At the r2SCAN meta-GGA level, Rh2AsO6 [P42/mnm] shows a nearest neighbours (As–O) of 1.85 Å and a nearest neighbours (Rh–O) of 1.97 Å. According to HSE06 hybrid DFT, CoTa2F12 [P-1] has a calculated least direct gap of 5.16 eV and a calculated band gap with spin-orbit coupling of 5.07 eV. According to r2SCAN meta-GGA, MnRh4SnZn2 [P4/mmm, No. 123] has a states at the Fermi level of 0.44 per eV per atom. According to r2SCAN meta-GGA, IrSr [P63/mmc, No. 194] has an absorption of a small sphere in water (400 to 700 nm) of 8.8 μm²/μm³ and an absorption of a small sphere in water (700 to 1350 nm) of 6.4 μm²/μm³.